First-principles data

1. amorphous InGaZnO4 with a low mass density of 5.53 g cm⁻³, O atom (bonded to 1 In, 1 Ga and 1 Zn; 2.81 Å from the defect) at an O vacancy holding one H (charge +1; as H on metal; the missing O was bonded to 2 In and 1 Zn; nearest metals In at 2.1 Å, In at 2.1 Å, Zn at 2.7 Å, Zn at 3.6 Å and Zn at 3.6 Å): HSE06 on r2SCAN geometries (remark: such values missed their lab check; a learned potential made the glass) NQCC C_Q for ¹⁷O 5.57 MHz